Calculated properties

HfRh1−xCox (x = 0.5) (space group Pm-3m, No. 221), substitutionally disordered alloy by r²SCAN -> average magnitude of the local Rh spin moment (atomic spheres) 0.21 μB, average magnitude of the local Co spin moment (atomic spheres) 1.60 μB
Ta1.25V3.75Ge3 (space group I4/mcm), random alloy by r²SCAN -> average magnitude of the local Ta spin moment (atomic spheres) 0.09 μB, average magnitude of the local V spin moment (atomic spheres) 0.83 μB
(LaxGd1−x)2O3 (x = 0.25) (space group P-3m1, No. 164), substitutionally disordered alloy by r²SCAN -> average magnitude of the local Gd spin moment (atomic spheres) 6.84 μB
ZrxRu1−xO2 (x = 0.75) (space group P21/c, No. 14), substitutionally disordered alloy by r²SCAN -> average magnitude of the local Ru spin moment (atomic spheres) 1.09 μB
Pb0.938Cr0.062S (space group Fm-3m), random alloy by r2SCAN+rVV10 -> average magnitude of the local Cr spin moment (atomic spheres) 3.49 μB
CdxV1−xS (x = 0.75) (space group P63mc, No. 186), substitutionally disordered alloy by r2SCAN+rVV10 -> average magnitude of the local V spin moment (atomic spheres) 2.29 μB
Y2Mo1.5Mn0.5O7 (space group Fd-3m, No. 227), substitutionally disordered alloy by r2SCAN+U -> average magnitude of the local Mn spin moment (atomic spheres) 3.44 μB, average magnitude of the local Mo spin moment (atomic spheres) 0.93 μB
CaRuxRh1−xO3 (x = 0.5) (space group Pnma, No. 62), substitutionally disordered alloy by r²SCAN -> average magnitude of the local Rh spin moment (atomic spheres) 0.27 μB, average magnitude of the local Ru spin moment (atomic spheres) 1.34 μB, average magnitude of the local O spin moment (atomic spheres) 0.14 μB
NixZn1−xWO4 (x = 0.75) (space group P2/c, No. 13), substitutionally disordered alloy by r2SCAN+U -> average magnitude of the local Ni spin moment (atomic spheres) 1.71 μB
Lu2Ru0.25Sn1.75O7 (space group Fd-3m, No. 227), substitutionally disordered alloy by r²SCAN -> average magnitude of the local Ru spin moment (atomic spheres) 1.24 μB
NixCu1−xNb2O6 (x = 0.917) (space group Pbcn, No. 60), substitutionally disordered alloy by r2SCAN+U -> average magnitude of the local Ni spin moment (atomic spheres) 1.70 μB, average magnitude of the local Cu spin moment (atomic spheres) 0.72 μB
MgxNi1−xS (x = 0.625) (space group Fm-3m, No. 225), substitutionally disordered alloy by r²SCAN -> average magnitude of the local Ni spin moment (atomic spheres) 1.42 μB